Within r2SCAN meta-GGA, BaMn3Se4 in Cmc21 is found to have a largest atomic moment of 4.30 μB, a magnetisation of 0.00 T and a lead of parallel spins over the best other order of -109 meV per magnetic atom.

MgRu2O5 in Cm was studied in r2SCAN meta-GGA, where its largest atomic moment equals 1.15 μB, its magnetisation equals 0.00 T and its lead of parallel spins over the best other order equals -10 meV per magnetic atom.

Within r2SCAN meta-GGA, HfRu5Cu2 in Pma2 (remark: the magnetic order is undecided) is found to have a largest atomic moment of 0.21 μB, a magnetisation of 0.00 T, a size of the spin polarisation at Fermi level of 0.00 % and a lead of parallel spins over the best other order of 1 meV per magnetic atom.

Within r2SCAN meta-GGA, Ti3Fe5Co4Si4 in Fm-3m is found to have a largest atomic moment of 2.93 μB, a magnetisation of 0.00 T, a size of the spin polarisation at Fermi level of 0.00 % and a lead of parallel spins over the best other order of -4 meV per magnetic atom.

Within r2SCAN meta-GGA, Cr8GaGe3C4 in P63/mmc (remark: the magnetic order is undecided) is found to have a largest atomic moment of 2.14 μB, a magnetisation of 0.00 T, a size of the spin polarisation at Fermi level of 0.00 % and a lead of parallel spins over the best other order of -44 meV per magnetic atom.

Mn2Sn2O5 in Cmcm was studied in r2SCAN+U+rVV10, where its largest atomic moment equals 4.19 μB, its magnetisation equals 0.00 T and its lead of parallel spins over the best other order equals -58 meV per magnetic atom.

MoMn3AlAs4 in Cm was studied in r2SCAN+rVV10 (remark: the magnetic order is undecided), where its largest atomic moment equals 3.97 μB, its magnetisation equals 0.73 T, its size of the spin polarisation at Fermi level equals 14 % and its lead of parallel spins over the best other order equals -1 meV per magnetic atom.

Within r2SCAN meta-GGA, RuOs2O6 in P42/mnm (remark: the magnetic order is undecided) is found to have a largest atomic moment of 0.23 μB, a magnetisation of 0.01 T, a size of the spin polarisation at Fermi level of 7 % and a lead of parallel spins over the best other order of 0.3 meV per magnetic atom.

Within r2SCAN meta-GGA, Co3SnSi in Pmmm is found to have a largest atomic moment of 1.32 μB, a magnetisation of 0.26 T, a size of the spin polarisation at Fermi level of 28 % and a lead of parallel spins over the best other order of 6 meV per magnetic atom.

Within r2SCAN+U, SrCuCrF6 in P212121 (remark: the magnetic order is undecided) is found to have a largest atomic moment of 2.42 μB, a magnetisation of 0.29 T and a lead of parallel spins over the best other order of 0.0 meV per magnetic atom.

Within r2SCAN+rVV10, Y2Ni2S5 in R3 is found to have a largest atomic moment of 1.28 μB, a magnetisation of 0.00 T and a size of the spin polarisation at Fermi level of 100 %.

Mg2WSe4 in C2/m was studied in r2SCAN+rVV10, where its largest atomic moment equals 1.21 μB, its magnetisation equals 0.00 T and its lead of parallel spins over the best other order equals -37 meV per magnetic atom.

AlTiS3 in Cm was studied in r2SCAN+rVV10 (remark: the magnetic order is undecided), where its largest atomic moment equals 0.57 μB, its magnetisation equals 0.00 T, its size of the spin polarisation at Fermi level equals 4 % and its lead of parallel spins over the best other order equals -1 meV per magnetic atom.

Within r2SCAN meta-GGA, Mo2CoNiPt3 in I4mm (remark: the magnetic order is undecided) is found to have a largest atomic moment of 2.16 μB, a magnetisation of 0.38 T, a size of the spin polarisation at Fermi level of 30 % and a lead of parallel spins over the best other order of 1 meV per magnetic atom.

BiNi2TiO6 in Pbcn was studied in r2SCAN+U+rVV10, where its largest atomic moment equals 1.64 μB, its magnetisation equals 0.00 T and its lead of parallel spins over the best other order equals -27 meV per magnetic atom.

CuMgFeO3 in P4/nmm was studied in r2SCAN+U, where its largest atomic moment equals 3.45 μB, its magnetisation equals 0.00 T, its size of the spin polarisation at Fermi level equals 0.00 % and its lead of parallel spins over the best other order equals -27 meV per magnetic atom.

Zr3PtB3 in P1 was studied in r2SCAN meta-GGA (remark: the magnetic order is undecided), where its largest atomic moment equals 0.09 μB, its magnetisation equals 0.01 T and its size of the spin polarisation at Fermi level equals 2 %.

Within r2SCAN meta-GGA, ThMn2B2 in I4/mmm is found to have a largest atomic moment of 3.15 μB, a magnetisation of 0.00 T, a size of the spin polarisation at Fermi level of 0.00 % and a lead of parallel spins over the best other order of -12 meV per magnetic atom.

Within r2SCAN meta-GGA, LiFe6P4 in P-6m2 (remark: the magnetic order is undecided) is found to have a largest atomic moment of 2.56 μB, a magnetisation of 0.60 T, a size of the spin polarisation at Fermi level of 35 % and a lead of parallel spins over the best other order of -29 meV per magnetic atom.

TiCr2Ir3 in P63/mmc was studied in r2SCAN meta-GGA, where its largest atomic moment equals 2.35 μB, its magnetisation equals 0.00 T, its size of the spin polarisation at Fermi level equals 0.00 % and its lead of parallel spins over the best other order equals -149 meV per magnetic atom.

Within r2SCAN meta-GGA, V3Fe5Zn2 in Pmma is found to have a largest atomic moment of 2.75 μB, a magnetisation of 0.00 T and a size of the spin polarisation at Fermi level of 0.00 %.

HoCr2O5 in P21/c was studied in r2SCAN+U (remark: 4f moments left out), where its largest atomic moment equals 2.29 μB, its magnetisation equals 0.00 T and its lead of parallel spins over the best other order equals -1.2 meV per magnetic atom.

Sr2TiTaO6 in P21/c was studied in r2SCAN+U, where its largest atomic moment equals 0.64 μB, its magnetisation equals 0.00 T and its lead of parallel spins over the best other order equals -5 meV per magnetic atom.

Within r2SCAN+U, MnScThO5 in Pc (remark: the magnetic order is undecided) is found to have a largest atomic moment of 3.38 μB.